compound; symmetry; theory; bulk modulus [GPa]
trigonal Ni₃Al₂Sn; P3̄m1, #164; GGA-PBEsol; 161
W3Mo3Al2; Pmm2; GGA-PBEsol; 254
Zn3CdGa2P2N8; P1; GGA-PBEsol; 185
rhombohedral GeBi₂S₄; R3̄m, #166; rVV10; 42